First-principles data

When Cu3NiAl8 (Pm-3m) is calculated with DFT-PBEsol, the volume is 15.5 Å³/atom. When TlInF2 (Imma) is calculated with r2SCAN+rVV10+SOC, the electron effective mass is 0.36 m_e. We ran MACE-MPA-0+D3(BJ) (machine-learned potential) on magnesium telluride (R-3m) (+1% biaxial strain in (0001), no Poisson relaxation) and found that its energy relative to the unstrained cell is 1.801 meV/atom and its mean in-plane stress, positive in tension is 0.864 GPa. We ran DFT (r2SCAN) on RbCeS2 (R-3m) (-1.2% uniaxial strain along [1-100]) and found that its lowest optical phonon at the zone centre (negative if imaginary) is 70.04 cm⁻¹.